HfCu2 (P6/mmm) / PBEsol / E$_{f}$: -0.16 eV per atom
GeCr$_{2}$VSe$_{4}$S$_{2}$ (P1) / PBEsol / average distance between S and its 4 nearest neighbours: 2.440 Å
Ca3Mg7Ag4 (C2/m), Al substituting for Mg (site 2 of 4), 1 in 21 / PBEsol / near-Fermi-level density of states (DOS, window half-width ≈ 0.4 eV): 0.526 states/eV per atom
Cd3S2Se (Fdd2), Cl substituting for Se, 1 in 4 / r2SCAN / substitution energy: 0.59 eV
LuPdAl (P-62m), (10-10) surface, 18.6 Å film / PBEsol / work function: 3.46 eV
intermetallic VRh$_{2}$(001) (Pnma), film thickness 15.3 Å / PBEsol / surface energy per unit area: 2.54 J m⁻²
W7Co6 (R-3m), (10-11) surface, 8.1 Å film / HSE06 (remark: doubtful: it includes the strain energy of another functional's geometry) / surface energy per unit area: 3.68 J m⁻²
ordered Zr$_{0.25}$Ti$_{0.75}$Te$_{2}$, neutral V$_{\mathrm{Ti}}$ defect in a sheet, 36-atom supercell, referenced to the pure elements / HSE06 (remark: doubtful: it includes the strain energy of another functional's geometry) / defect formation enthalpy ΔH$_{f}$: 4.70 eV
Rb2PuCl6 (P-3m1) / B3LYP (remark: doubtful) / calculated largest energy gap near the Fermi level: 3.135 eV
intermetallic CrIr$_{2}$Rh (I4/mmm), neutral V$_{\mathrm{Cr}}$ defect, calculated in a cell of 32 atoms / r2SCAN / near-Fermi-level density of states (DOS, window half-width ≈ 0.4 eV): 0.999 states/eV per atom / spin polarization P close to the Fermi level: 11.36 % / total magnetization of the cell: 12.87 μB / highest spin moment of any atom: 2.500 μB
Zn$_{2}$SnGeN$_{4}$ (I$\bar{4}$), In$_{\mathrm{Zn}}$ defect (site 1 of 2), 1 in every 8 substituted / PBEsol / substitution energy: 1.27 eV
intermetallic FePt$_{2}$Au(11$\bar{2}$0) (R$\bar{3}$m), film thickness 5.5 Å / r2SCAN / average nearest-neighbor distance: 2.572 Å / slab thickness between the outermost nuclei: 4.198 Å / smallest interatomic separation: 2.488 Å
Hg$_{3}$SSe$_{2}$(100) (Cmc2$_{1}$), film thickness 19.2 Å / HSE06 / calculated energy gap: 0.78 eV
intermetallic Pt$_{2}$ZnGa$_{2}$(100) (P4/mbm), film thickness 10.4 Å / HSE06 / calculated energy gap: 0.00 eV
titanium tantalum silicide (Ti$_{3}$Ta$_{3}$Si$_{4}$) (C2), neutral V$_{\mathrm{Ti}}$ defect (site 1 of 2), 30-atom supercell, referenced to the pure elements / r2SCAN / defect formation enthalpy ΔH$_{f}$: 4.00 eV
barium tin oxide (Ba$_{2}$Sn$_{3}$O$_{8}$) (C2/m) / r2SCAN / electron band mass: 0.38 m0
ordered Ga$_{0.75}$Al$_{0.25}$Sb (C222$_{1}$), neutral V$_{\mathrm{Ga}}$ defect (site 2 of 2), 32-atom supercell, referenced to the pure elements / LDA (remark: doubtful: it includes the strain energy of another functional's geometry) / defect formation enthalpy ΔH$_{f}$: 2.64 eV
SnTeS$_{4}$ (Pmn2$_{1}$), isolated sheet, number of layers: 4 / HISS (remark: doubtful) / electron band mass: 0.41 m0
iron boride (Fe$_{3}$B$_{2}$) (P4/mbm), (101) face, film thickness 7.5 Å / LDA / near-Fermi-level density of states (DOS, window half-width ≈ 0.2 eV): 0.836 states/eV per atom / spin polarization P close to the Fermi level: -28.93 % / highest spin moment of any atom: 2.349 μB
Cd$_{7}$S$_{4}$Se$_{3}$ (R3), As$_{\mathrm{S}}$ defect (site 1 of 2), 1 in every 8 substituted / HSE06 / calculated HOMO-LUMO gap: 0.000 eV
NiAs-type scandium monotelluride(11$\bar{2}$0) (P6$_{3}$/mmc), film thickness 18.2 Å / r2SCAN / near-Fermi-level density of states (DOS, window half-width ≈ 0.2 eV): 0.718 states/eV per atom
SnSi$_{5}$C$_{6}$ (Pmm2) / HSE06 / calculated largest energy gap near the Fermi level: 1.702 eV / calculated HOMO-LUMO gap: 1.702 eV
Mn$_{3}$FeSe$_{4}$F$_{4}$ (P3m1) / HSE06 / highest spin moment of any atom: 4.330 μB
Hg$_{2}$Zn$_{3}$S$_{4}$Te (Cm) / Stillinger-Weber (force field) / average volume per atom: 23.7 Å³ per atom